When rutile TiO2 (space group P42/mnm) is calculated with HSE06 (remark: doubtful: it includes the strain energy of another functional's geometry), the ΔE vs. anatase is 29.43 meV per atom.